## Ti₄C₂GeSn (space group P6̄m2), Mg_{Sn} defect, 1-in-4 replacement
r2SCAN results
DOS near E_F (about ±0.4 eV): 0.393 states/eV per atom